Simulation summary

At the level of a mean-field microkinetic model on optB88-vdW//rev-vdW-DF2 (worse than guessing on published processes), thermal Cu ALD on Cu(111) (Cu(acac)2 + Al(CH₃)₃) (doses: 10 Pa for 2 s then 100 Pa for 10 s, with 5 s purges, acac: acetylacetonate) (remark: this model missed its lab check; the precursor already loosens a ligand as it lands; the model has no sink for the precursor's carbon, so any that stays limits growth; self-limited growth, with solid C favoured) shows a net Cu growth per cycle (200 °C) of 0.23 atoms/nm².